Calculated properties

LAK on r2SCAN geometries predicts that bulk AlAs (F-43m) in which Zn substitutes for 6.25% of the Al (N_Zn = 1.4×10²¹ cm⁻³) (non-SOC calculation, ordered array of neutral impurities, host at its undoped r2SCAN lattice constants) (remark: not checked against measurements) has an rms hole–impurity matrix element times supercell volume at momentum transfer 0.78 Å⁻¹, 0.18 eV from the band edge of 88 eV Å³.

HSE06 on r2SCAN geometries gives ZnSe (F-43m) with Cu on 6.25% of the Zn sites (1.4×10²¹ cm⁻³) (periodic array of neutral dopants, at the undoped r2SCAN lattice, no spin-orbit coupling) (remark: not checked against measurements) an rms hole–impurity matrix element times supercell volume at momentum transfer 0.78 Å⁻¹, 0.21 eV from the band edge of 130 eV Å³.